Calculated properties

the reaction [Ni(H2O)6]²⁺ + C5HF6O2⁻ ⇌ [Ni(C5HF6O2)(H2O)4]⁺ + 2 H2O in aqueous solution (ligand, in any protonation state: hexafluoroacetylacetonate) was studied in r2SCAN-D4/SMD//B3LYP-D4 with no outer waters (remark: the same calculation in ωB97M-V/SMD missed its lab check; the method's mean absolute error on like measurements is 8.8 log units), where its log10 of the stability constant at 25 °C equals 8.9.
the aqueous complexation equilibrium Cu(H2O)4⁺ + C4H13N3 = Cu(C4H13N3)(H2O)⁺ + 3 H2O (ligand, in any protonation state: diethylenetriamine) was studied in PBE0-D3(BJ)/SMD//B3LYP-D4 with 12 explicit outer waters (remark: the same calculation in ωB97M-V/SMD missed its lab check; the method's mean absolute error on like measurements is 2.2 log units), where its log10 of the stability constant at 25 °C equals 10.5.
Within ωB97M-V/C-PCM//B3LYP-D4 with no outer waters, the aqueous equilibrium [Fe(H2O)6]³⁺ + H3SiO4⁻ ⇌ [Fe(H3SiO4)(H2O)5]²⁺ + H2O (ligand, in any protonation state: silicate) (remark: the same calculation in ωB97M-V/SMD missed its lab check) is found to have a log10 of the stability constant at 25 °C of 34.9.
Within PBE0-D3(BJ)/SMD//B3LYP-D4 with no outer waters, the solution-phase equilibrium H2P2O7²⁻ + [Ni(H2O)6]²⁺ ⇌ [Ni(H2P2O7)(H2O)5]⁰ + H2O (solvent: water) (ligand, in any protonation state: pyrophosphate) (remark: the same calculation in ωB97M-V/SMD missed its lab check; the method's mean absolute error on like measurements is 8.8 log units) is found to have a log10 of the stability constant at 25 °C of 12.3.
the formation of [Ni(C2H4N4)(OH)(H2O)4]⁺ from [Ni(H2O)6]²⁺ and C2H3N4⁻ with release of H2O in aqueous solution (ligand, in any protonation state: 3-amino-1,2,4-triazole) was studied in ωB97M-V/C-PCM//B3LYP-D4 with no outer waters (remark: the same calculation in ωB97M-V/SMD missed its lab check), where its log10 of the stability constant at 25 °C equals 13.6.
Within PBE0-D3(BJ)/SMD//B3LYP-D4 with no outer waters, the aqueous equilibrium [SnCl3]⁻ + Cl⁻ ⇌ [SnCl4]²⁻ (remark: the same calculation in ωB97M-V/SMD missed its lab check; the method's mean absolute error on like measurements is 8.8 log units) is found to have a log10 of the stability constant at 25 °C of -1.9.
Within PBE0-D3(BJ)/SMD//B3LYP-D4 with 12 explicit outer waters, the reaction [Mg(H2O)6]²⁺ + C2H4NO2⁻ ⇌ [Mg(C2H4NO2)(H2O)4]⁺ + 2 H2O in aqueous solution (ligand, in any protonation state: glycinate) (remark: the same calculation in ωB97M-V/SMD missed its lab check; the method's mean absolute error on like measurements is 2.2 log units) is found to have a log10 of the stability constant at 25 °C of 6.2.
the solution-phase equilibrium C6H4O2²⁻ + [Cu(H2O)6]²⁺ ⇌ [Cu(C6H4O2)(H2O)2]⁰ + 4 H2O (solvent: water) (ligand, in any protonation state: catecholate) was studied in ωB97M-V/C-PCM//B3LYP-D4 with no outer waters (remark: the same calculation in ωB97M-V/SMD missed its lab check; a ligand is largely a radical, so the oxidation state is only formal), where its log10 of the stability constant at 25 °C equals 41.1.
the aqueous equilibrium [Sc(H2O)7]³⁺ + HPO4²⁻ ⇌ [Sc(HPO4)(H2O)5]⁺ + 2 H2O (ligand, in any protonation state: phosphate) was studied in PBE0-D3(BJ)/SMD//B3LYP-D4 with no outer waters (remark: the same calculation in ωB97M-V/SMD missed its lab check; the method's mean absolute error on like measurements is 8.8 log units), where its log10 of the stability constant at 25 °C equals 24.0.
Within PBE0-D3(BJ)/SMD//B3LYP-D4 with no outer waters, the reaction [Ru(NO3)2(H2O)4]⁺ + NO3⁻ ⇌ [Ru(NO3)3(H2O)3] + H2O in water (ligand, in any protonation state: nitrate) (remark: the same calculation in ωB97M-V/SMD missed its lab check; the method's mean absolute error on like measurements is 8.8 log units) is found to have a log10 of the stability constant at 25 °C of 3.5.
Within r2SCAN-D4/SMD//B3LYP-D4 with 12 explicit outer waters, the reaction [Cd(H2O)7]²⁺ + CH2N5⁻ ⇌ [Cd(CH2N5)(H2O)5]⁺ + 2 H2O in aqueous solution (ligand, in any protonation state: 5-aminotetrazolate) (remark: the same calculation in ωB97M-V/SMD missed its lab check; the method's mean absolute error on like measurements is 1.9 log units) is found to have a log10 of the stability constant at 25 °C of 5.3.
Within ωB97M-V/SMD//B3LYP-D4 with 12 explicit outer waters, [Cr(H2O)6]^3+ + C3H3N2^- <=> [Cr(C3H4N2)(OH)(H2O)4]^2+ + H2O (aqueous) (ligand, in any protonation state: imidazole) (remark: this method missed its lab check; the method's mean absolute error on like measurements is 1.8 log units) is found to have a log10 of the stability constant at 25 °C of 17.0 and a ΔrG° at 25 °C of -96.8 kJ mol⁻¹.